Calculated properties

At the r2SCAN on HSE06 geometries level, hafnium-site molybdenum (Mo_Hf) in baddeleyite-type hafnium oxide (charge -2, spin 1, about C1 symmetry, nucleus: Hf with 7 O at 2.03 to 2.25 Å, 3.16 Å from the atom with the most spin) (remark: hardly checked against measurements for such a metal; this charge is never the stable one; the isotropic part lacks core polarization) shows an isotropic hyperfine coupling constant of ¹⁷⁷Hf of 12.5 MHz and a dipolar ¹⁷⁷Hf hyperfine coupling constant T (A∥ = a_iso + 2T) of 0.26 MHz.